[r2SCAN meta-GGA] monoclinic hafnium oxide (space group P21/c, no. 14), defect pair of Hf-site Zr and Hf-site Lu, net charge -1 e (remark: such values missed their lab check): initial-state O 1s binding-energy shift from the perfect crystal (one atom 3.0 Å from the defect's centre, the higher in value of 2 sorts there) = -0.21 eV, initial-state O 1s binding-energy shift from the perfect crystal (one atom 3.3 Å from the defect's centre) = -0.41 eV, initial-state O 1s binding-energy shift from the perfect crystal (one atom 3.8 Å from the defect's centre, the lower in value of 2 sorts there) = -0.38 eV, initial-state O 1s binding-energy shift from the perfect crystal (one atom 3.8 Å from the defect's centre, the higher in value of 2 sorts there) = -0.17 eV, initial-state O 1s binding-energy shift from the perfect crystal (mean over 2 atoms 4.1 Å from the defect's centre, the lower in value of 2 sorts there) = -0.29 eV, initial-state O 1s binding-energy shift from the perfect crystal (one atom 4.1 Å from the defect's centre, the higher in value of 2 sorts there) = -0.17 eV